iridium (#225), cleavage fracture along a (111) sheet of F_i defects, 3.91 F per nm² or 1 per 4 primitive cells of the plane, neutral cell, cut between atomic planes 2.22 Å apart; r²SCAN (remark: not checked against measurements; r2SCAN probably overstates the clean faces' magnetism); segregation energy per F atom from the bulk to the relaxed fracture surface (negative for an embrittler) -6.81 eV; relaxed (W_sep − W_sep,pure)/W_sep,pure -84.6 %; Griffith work of fracture after relaxation (both fracture surfaces together) 0.777 J/m^2